Computed values

monoclinic HfO$_2$ (space group P2$_1$/c), Zr$_{\mathrm{Hf}}$-N$_{\mathrm{i}}$ pair, C1-symmetric defect with net charge +3 by HSE06 at r²SCAN's lattice (remark: the structure may be metastable in r2SCAN) -> mean N–O distance over 3 neighbors of the defect N atom in a 96-site cell with one k-point 1.400 angstrom